Calculated properties

When Sc6RhTe2 (space group P-62m) is calculated with r2SCAN+rVV10 (remark: the magnetic order is undecided), the net spin moment is 0.10 μB per atom.
We ran r²SCAN on Mn3V2O8 (space group Cmce) and found that its ρ is 4.33 g/cm³, its signed distance to the hull of all other phases (positive above) is -13 meV/atom and its cohesive energy per atom is 5.58 eV/atom.